When a primary Ga recoil in GaP in No. 216 (bonded to 4 P, 144-atom cell at 0 K, kicked along [0.27 -0.77 1], 48° from pointing at a bonded neighbour, on a line that passes 0.9 Å from the Ga atom 3.8 Å ahead, one trajectory after a recoil of 13.1 eV) is calculated with r2SCAN molecular dynamics, the number of surviving Ga vacancies is 1, the number of surviving P vacancies is 0.00, the final N_int + N_off-site + N_antisite is 1, the like-atom replacement count is 0.00 and the final PKA distance d_final from its starting site is 4.6 angstrom.